DFT results

- TlHIF₇ (space group No. 2): r2SCAN average Tl Bader charge 0.94 e, average H Bader charge 0.74 e, average I Bader charge 3.19 e, average F Bader charge -0.70 e
- Sc4Rh5Ga (space group P4/mmm): r2SCAN unscreened Drude plasma frequency ħω_p 2.71 eV, lowest of the three principal unscreened plasma energies 2.26 eV, lowest-energy plasmon 11.35 eV, plasmonic FOM (−Re ε/Im ε) at 633 nm 0.23, solar energy absorption of an opaque layer 43 %, T_vis of a 10 nm film 39 %
- C₁₆H₃₄N₆O₄S₂ (space group No. 2): r2SCAN+rVV10 conduction-band effective mass at 16° to the b direction 1.3 m_0, electron effective mass along a direction 5° from [100] 2.8 m_0, electron m* at 7° relative to the a–b plane normal 4.7 m_0
- Ag3SF (space group P21/c): r2SCAN 4d orbital population per Ag atom (occupied states) 9.8, centre of gravity of the occupied Ag 4d states with respect to the top of the valence band -3.48 eV, 3p orbital population per S atom (occupied states) 4.8, centre of gravity of the occupied S 3p states with respect to the top of the valence band -3.35 eV, 2p orbital population per F atom (occupied states) 5.7, centre of gravity of the occupied F 2p states with respect to the top of the valence band -3.71 eV